| compound | space group | system | method | remark | CBM depth below vacuum [eV] |
|---|---|---|---|---|---|
| AsO2 | - | free-standing 2D crystal | HSE | - | 4.44 |
| PdCs2H2 | Pnnm | (001) face, 13.6 Å thick film | r²SCAN | - | 1.01 |
| Ga2In3P2As3 | Cm | (010) face, 8.2 Å thick film | HISS | - | 3.71 |
| trirutile Ta2ZnO6 | - | (001) face, 9.2 Å thick film | GGA-PBEsol | - | 4.90 |
| Rb4OBr2 | I4/mmm | (100) face, 13.5 Å thick film | PBEsol+D3 | - | 1.21 |
| PbBaF6 | R-3 | (11-20) face, 11.1 Å thick film | GGA-PBEsol | - | 6.12 |
| ordered Sr0.2Ca0.8S | C2/m | (100) face, 17.5 Å thick film | r²SCAN | - | 2.74 |
| BiAuO2 | P21/m | (010) face, 10.9 Å thick film | r²SCAN | - | 3.43 |
| MgMoF6 | C2/m | sheet, 2 layers | HSE03 | - | 5.57 |
| MnGdO3 | Pnma | (100) face, 11.1 Å thick film | HSE | not the ground state | 3.59 |
| SnSSe | C2/c | free-standing 2D crystal, N = 3 layers | rVV10 | - | 5.54 |
| CdPb2Se3 | P-3m1 | (10-10) face, 7.3 Å thick film | GGA-PBEsol | - | 4.02 |
| Bi2Sb4S3Te6 | Cm | free-standing 2D crystal, N = 2 layers | HISS | doubtful | 4.52 |
| Ba2SiO2S2 | P21/m | (010) surface, 9.1 Å film | MS-PBEl | - | 1.73 |
| SbS2 | - | Se substituting for S (next to 1 Sb) in a sheet, 1 in 20 | r2SCAN+D4 | - | 3.35 |
| SrAg2SeTe | P3m1 | (11-20) surface, 4.5 Å film | HSE | - | 2.80 |
| In2Ga4Te5Se | - | neutral Se-on-Te antisite (site 5 of 5) in a sheet, 36-atom cell | LDA | doubtful | 3.93 |
| MgAs2O6 | P-31m | (11-20) face, 9.6 Å thick film | LDA | - | 5.76 |
| Ba3In2O4S2 | I4/mmm | (101) surface, 8.4 Å film | r2SCAN+D3(BJ)-ATM | - | 3.78 |
| Bi2CaS4 | - | free-standing 2D crystal | WC | - | 4.99 |
| AlAsSiS | - | substitutional Ga impurity at the Al site (Ga_Al) in a sheet, 1/12 substitution | HSE | doubtful | 3.72 |
| BaSn2O3 | Imma | (001) surface, 15.4 Å film | optPBE-vdW | - | 3.19 |
| Ba2TaN3 | C2/c | (001) surface, 6.6 Å film | HSE12s | - | 1.46 |
| K2CsAsO4 | I-42m | (100) face, 6.4 Å thick film | r²SCAN | - | 0.62 |